First-principles data

PBEsol+U predicts that GaAsO4 [I-4, no. 82] (remark: without LO-TO splitting) has a highest-frequency Γ mode without LO–TO splitting of 817 1/cm.
HISS predicts that the barium iridium zinc nitride Ba2IrZnN [P4/mmm, no. 123] (+2% uniaxial strain along [110], other dimensions held) has an average DOS within approximately ±0.2 eV of the Fermi level of 0.429 states/eV per atom, a strain energy of 1.906 meV/atom and a uniaxial stress σ (positive in tension) of 1.232 GPa.
HSE06 hybrid DFT gives the Zr-Pt-Cu compound Zr4PtCu [Cmmm, no. 65] a formation energy of -0.47 eV per atom.
r2SCAN meta-GGA gives Al3GaN3P [Amm2, no. 38] (at 5 GPa) a longest N–neighbour distance in the first coordination sphere of 2.003 angstrom and a volume strain εV of -2.942 %.
DFT (PBEsol) predicts that B1 PbS (+1% uniaxial strain along [110], other dimensions held) has a lowest zone-center optical phonon frequency (negative if imaginary) of 47.80 1/cm.
BLYP gives Sc6IrRuPt4 [C2/m] (remark: doubtful: it includes the strain energy of another functional's geometry) a formation energy of -1.21 eV per atom.
r²SCAN+rVV10 gives the cadmium magnesium telluride CdMgTe2 [Pmm2, no. 25] an atomic volume of 34.0 A^3/atom.
r²SCAN+D3(BJ)-ATM gives the zirconium hafnium nitride Zr2HfN [P63/mmc, no. 194] an average DOS within approximately ±0.2 eV of the Fermi level of 0.834 states/eV per atom.